1. hexagonal BiAgEu [#186]: mBEEF density of states within about 0.2 eV of the Fermi level 0.153 states/eV per atom, spin polarisation near the Fermi level 93.78 %, largest spin moment on one atom 6.751 μB
2. ZrTe2 [R-3m], +2.4% uniaxial strain along [11-20], other dimensions held: HSE06+D3(BJ) density of states within about 0.2 eV of the Fermi level 0.180 states/eV per atom, mean Fermi velocity 5.476 10⁵ m/s, energy relative to the unstrained cell 4.119 meV/atom, uniaxial stress, positive in tension 1.920 GPa
3. MgTi2Au3 [P4/mmm]: HISS density of states within about 0.2 eV of the Fermi level 0.422 states/eV per atom, spin polarisation near the Fermi level 1.75 %, largest spin moment on one atom 0.963 μB
4. tetragonal ZnAuZrSc [#99]: PBEsol+SOC density of states within about 0.2 eV of the Fermi level 0.976 states/eV per atom